Within HSE, Br6Cu2Fe (C2/c, monoclinic) is found to have a computed min. direct gap of 0.44 eV.
Sr4FeSbO8 (Cmmm) was studied in HSE, where its computed min. direct gap equals 3.69 eV and its computed E_g (with SOC) equals 3.62 eV.